## PdSe5 (C2/m)
GGA-PBEsol results
enthalpy of formation: -0.13 eV atom⁻¹

## NaReF6 (Fm-3m)
GGA-PBEsol results
enthalpy of formation: -2.31 eV atom⁻¹

## Pt2Cu (Fd-3m)
HSE results
enthalpy of formation: 0.10 eV atom⁻¹

## CsAsO2 (P3121)
TPSS results
enthalpy of formation: -1.41 eV atom⁻¹

## MgSe2 (C2/c)
PET-OMAD-S (machine-learned potential) results
enthalpy of formation: -0.74 eV atom⁻¹

## BaSrYSbO6 (I-4)
HSE results
enthalpy of formation: -2.80 eV atom⁻¹

## TiRh (Pmma)
optB88-vdW results
remark: doubtful: it includes the strain energy of another functional's geometry
enthalpy of formation: -0.77 eV atom⁻¹
experiment: TiRh (phase not stated): formation enthalpy -143 kJ/mol, or -0.741 eV/atom (calorimetry at 1400 K, high-temperature mixing calorimetry)

## TiMnRhGe (F-43m)
GGA-PBEsol results
enthalpy of formation: -0.62 eV atom⁻¹

## ordered AlTe0.5Se0.5 (P3m1)
r²SCAN+D3(BJ) results
enthalpy of formation: -0.59 eV atom⁻¹

## ZrNbZn6 (Amm2)
r²SCAN results
enthalpy of formation: -0.23 eV atom⁻¹

## PbMoF6 (P312)
LDA results
enthalpy of formation: -2.62 eV atom⁻¹

## YRh2InGe (P4/nmm)
SCAN results
remark: doubtful: it includes the strain energy of another functional's geometry
enthalpy of formation: -0.91 eV atom⁻¹

## Cs3RhClF5 (Cm)
HSE results
enthalpy of formation: -2.36 eV atom⁻¹

## MnCrB8 (P2/m)
SCAN+rVV10 results
enthalpy of formation: -0.24 eV atom⁻¹

## Y2CN2O2 (P-3m1)
LDA results
enthalpy of formation: -2.59 eV atom⁻¹

## Ti3V3C4 (P3m1)
MACE-MPA-0 (machine-learned potential) results
enthalpy of formation: -0.50 eV atom⁻¹